DFT results

[r²SCAN+rVV10] amorphous Ta2O5 with 4.7 OH per nm², reaction [C5H7O2]* + MoCl5 → Cl* + [C5H7O2]MoCl4* at a full inhibitor layer of acetylacetone (enol) (bound by Hacac + OH* → C5H7O2* + H2O; 3.1 per nm²), 1.27 nm² cell (remark: an unconfirmed saddle; one patch of a glass that a learned potential made; the slab has a lower form): QTAIM charge of the reacting Ta atom at the transition state = 3.01 e, QTAIM charge of the reacting O atom at the transition state = -1.24 e, QTAIM charge of the reacting Mo atom at the transition state = 2.04 e, QTAIM charge of the reacting Cl atom at the transition state = -0.49 e